Calculations on the (001) surface plane of CsAuCl₄ [C2/c] (terminated by a half-occupied layer of Cs, with Cl beneath) with r2SCAN+rVV10 yield a mean surface energy of 0.22 J/m² and a mean tensile surface stress averaged over directions of 0.1 N/m.
Calculations on the (001) surface of LuCoC [P42/mmc] (ending in Lu over CoC and, on the other side, ending in CoC over Lu) with r²SCAN yield a mean surface energy of 2.37 J/m² and a mean tensile surface stress averaged over directions of 0.5 N/m.
Calculations on the (100) surface plane of Heusler SmAu₂In (SmIn-terminated, with 2 Au beneath and, on the other side, terminated by 2 Au, with SmIn beneath) with r²SCAN yield a mean surface energy of 1.16 J/m² and a mean tensile surface stress averaged over directions of 1.2 N/m.
With r²SCAN, we obtain for the (110) surface of YCo2RhSi2 [Imma] (ending in Co over Y and, on the other side, ending in Si over Rh) a mean surface energy of 2.38 J/m² and a mean tensile surface stress averaged over directions of 1.5 N/m.